Computed values

[HSE06 (relaxed in HSE06) + transition-state theory with r²SCAN prefactors] hydrogen interstitial (H_i) in a-In-Sn-Zn-O with In:Sn:Zn = 4:1:1, 150-atom sample no. 1 (remark: a learned potential made the glass; the activation energy is too high, to judge by measurements on In-Ga-Zn oxides): log10(D [cm²/s]) (q = +1, T = 100 °C) = -16.0, log10(D [cm²/s]) (q = +1, T = 200 °C) = -12.8, log10(D [cm²/s]) (q = +1, T = 300 °C) = -10.8, log10(D [cm²/s]) (q = +1, T = 400 °C) = -9.3
[HSE06 (relaxed in HSE06) + transition-state theory with r²SCAN prefactors] hydrogen interstitial (H_i) in a-In-W-Zn-O with In:W:Zn = 3:1:2, 155-atom sample no. 1 (remark: a learned potential made the glass; the activation energy is too high, to judge by measurements on In-Ga-Zn oxides): log10(D [cm²/s]) (q = +1, T = 100 °C) = -15.5, log10(D [cm²/s]) (q = +1, T = 200 °C) = -12.6, log10(D [cm²/s]) (q = +1, T = 300 °C) = -10.7, log10(D [cm²/s]) (q = +1, T = 400 °C) = -9.5
[HSE06 (relaxed in HSE06) + transition-state theory with r²SCAN prefactors] O-site vacancy in a low-density amorphous InGaZnO₄ model (5.53 g/cm³), 168-atom sample no. 3 (remark: a learned potential made the glass; not checked against measurements; corrected for the glass's own relaxation): log10(D [cm²/s]) (q = +2, T = 100 °C) = -17.9, log10(D [cm²/s]) (q = +2, T = 200 °C) = -14.4, log10(D [cm²/s]) (q = +2, T = 300 °C) = -12.2, log10(D [cm²/s]) (q = +2, T = 400 °C) = -10.6
[r²SCAN + transition-state theory] interstitial H in amorphous In-Ga-O with an In/Ga atomic ratio of 2/1, 180-atom sample no. 1 (remark: a learned potential made the glass; the activation energy is too high, to judge by measurements): log10(D [cm²/s]) (q = +1, T = 100 °C) = -18.9, log10(D [cm²/s]) (q = +1, T = 200 °C) = -15.3
[HSE06 (relaxed in HSE06) + transition-state theory with r²SCAN prefactors] interstitial H in amorphous In-Ga-Zn oxide (In:Ga:Zn = 1:2:1), 171-atom sample no. 1 (remark: a learned potential made the glass; the activation energy is too high, to judge by measurements): log10(D [cm²/s]) (q = +1, T = 100 °C) = -18.6, log10(D [cm²/s]) (q = +1, T = 200 °C) = -14.8
[DD-PBE0 + transition-state theory with r²SCAN prefactors] hydrogen interstitial (H_i) in a-In-Ga-Zn-O with In:Ga:Zn = 1:4:1, 174-atom sample no. 6 (remark: a learned potential made the glass; the activation energy is too high, to judge by measurements): log₁₀(D / cm² s⁻¹) at 100 °C for E_F = E_CBM, including trapping at q = -1 = -30.2, log₁₀(D / cm² s⁻¹) at 200 °C for E_F = E_CBM, including trapping at q = -1 = -24.0, log₁₀(D / cm² s⁻¹) at 300 °C for E_F = E_CBM, including trapping at q = -1 = -20.0, log₁₀(D / cm² s⁻¹) at 400 °C for E_F = E_CBM, including trapping at q = -1 = -17.2
[HSE06 (relaxed in HSE06) + transition-state theory with r²SCAN prefactors] interstitial H in amorphous In-Sn oxide (In:Sn = 9:1), 153-atom sample no. 1 (remark: a learned potential made the glass; the activation energy is too high, to judge by measurements on In-Ga-Zn oxides): log10(D [cm²/s]) (q = +1, T = 100 °C) = -17.9, log10(D [cm²/s]) (q = +1, T = 200 °C) = -14.2, log10(D [cm²/s]) (q = +1, T = 300 °C) = -11.7, log10(D [cm²/s]) (q = +1, T = 400 °C) = -10.1
[HSE06 (relaxed in HSE06) + transition-state theory with r²SCAN prefactors] hydrogen interstitial (H_i) in a-In-Ga-Mg-O with In:Ga:Mg = 1:1:1, 154-atom sample no. 1 (remark: a learned potential made the glass; the activation energy is too high, to judge by measurements on In-Ga-Zn oxides; corrected for the glass's own relaxation): log10(D [cm²/s]) (q = +1, T = 100 °C) = -18.7, log10(D [cm²/s]) (q = +1, T = 200 °C) = -14.9, log10(D [cm²/s]) (q = +1, T = 300 °C) = -12.4, log10(D [cm²/s]) (q = +1, T = 400 °C) = -10.7
[HISS + transition-state theory with r²SCAN prefactors] hydrogen interstitial (H_i) in a-In-Si-Zn-O with In:Si:Zn = 3:1:2, 145-atom sample no. 4 (remark: a learned potential made the glass; the activation energy is too high, to judge by measurements on In-Ga-Zn oxides): log10(D [cm²/s]) (q = +1, T = 100 °C) = -15.6, log10(D [cm²/s]) (q = +1, T = 200 °C) = -12.7, log10(D [cm²/s]) (q = +1, T = 300 °C) = -10.9, log10(D [cm²/s]) (q = +1, T = 400 °C) = -9.6
[HSE06 + transition-state theory with r²SCAN prefactors] interstitial H in amorphous In-Ga-Zn oxide (In:Ga:Zn = 10:1:1), 177-atom sample no. 2 (remark: a learned potential made the glass; the activation energy is too high, to judge by measurements): log10(D [cm²/s]) (q = +1, T = 100 °C) = -19.6, log10(D [cm²/s]) (q = +1, T = 200 °C) = -15.7, log10(D [cm²/s]) (q = +1, T = 300 °C) = -13.2, log10(D [cm²/s]) (q = +1, T = 400 °C) = -11.4
[DD-PBE0 + transition-state theory with r²SCAN prefactors] an O vacancy in amorphous In-Zn oxide (In:Zn = 2:1), 168-atom sample no. 3 (remark: a learned potential made the glass; not checked against measurements; corrected for the glass's own relaxation; a lower path may be missing): log10(D [cm²/s]) (q = +2, T = 100 °C) = -17.2, log10(D [cm²/s]) (q = +2, T = 200 °C) = -13.7, log10(D [cm²/s]) (q = +2, T = 300 °C) = -11.4, log10(D [cm²/s]) (q = +2, T = 400 °C) = -9.9
[HSE06 + transition-state theory with r²SCAN prefactors] interstitial H in amorphous In-Ga-Zn oxide (In:Ga:Zn = 5:1:3), mean over samples (remark: a learned potential made the glass; the activation energy is too high, to judge by measurements): log₁₀(D / cm² s⁻¹) at 100 °C for E_F = E_CBM, including trapping at q = -1 = -19.1, log₁₀(D / cm² s⁻¹) at 200 °C for E_F = E_CBM, including trapping at q = -1 = -15.3, log₁₀(D / cm² s⁻¹) at 300 °C for E_F = E_CBM, including trapping at q = -1 = -12.9
[DD-PBE0 + transition-state theory with r²SCAN prefactors] an O vacancy in amorphous In-Ga-Zn oxide (In:Ga:Zn = 2:3:1), 174-atom sample no. 4 (remark: a learned potential made the glass; not checked against measurements; corrected for the glass's own relaxation): log₁₀(D / cm² s⁻¹) at 100 °C for E_F = E_CBM, including trapping at q = 0 = -25.8, log₁₀(D / cm² s⁻¹) at 200 °C for E_F = E_CBM, including trapping at q = 0 = -20.3, log₁₀(D / cm² s⁻¹) at 300 °C for E_F = E_CBM, including trapping at q = 0 = -16.7, log₁₀(D / cm² s⁻¹) at 400 °C for E_F = E_CBM, including trapping at q = 0 = -14.2
[HSE06 (relaxed in HSE06) + transition-state theory with r²SCAN prefactors] interstitial H in amorphous In-Hf-Zn oxide (In:Hf:Zn = 3:1:2), 145-atom sample no. 4 (remark: a learned potential made the glass; the activation energy is too high, to judge by measurements on In-Ga-Zn oxides): log10(D [cm²/s]) (q = +1, T = 100 °C) = -18.3, log10(D [cm²/s]) (q = +1, T = 200 °C) = -14.9, log10(D [cm²/s]) (q = +1, T = 300 °C) = -12.8, log10(D [cm²/s]) (q = +1, T = 400 °C) = -11.2
[HSE06 (relaxed in HSE06) + transition-state theory with r²SCAN prefactors] H_i in a-SnO₂, mean over samples (remark: a learned potential made the glass; the activation energy is too high, to judge by measurements on In-Ga-Zn oxides): log₁₀(D / cm² s⁻¹) at 100 °C for E_F = E_CBM, including trapping at q = -1 = -18.7, log₁₀(D / cm² s⁻¹) at 200 °C for E_F = E_CBM, including trapping at q = -1 = -15.1, log₁₀(D / cm² s⁻¹) at 300 °C for E_F = E_CBM, including trapping at q = -1 = -12.7, log₁₀(D / cm² s⁻¹) at 400 °C for E_F = E_CBM, including trapping at q = -1 = -11.1
[r²SCAN + transition-state theory] interstitial H in amorphous In-W-O with an In/W atomic ratio of 5/1, mean over samples (remark: a learned potential made the glass; the activation energy is too high, to judge by measurements on In-Ga-Zn oxides): log10(D [cm²/s]) (q = +1, T = 100 °C) = -18.5, log10(D [cm²/s]) (q = +1, T = 200 °C) = -14.9, log10(D [cm²/s]) (q = +1, T = 300 °C) = -12.5, log10(D [cm²/s]) (q = +1, T = 400 °C) = -10.9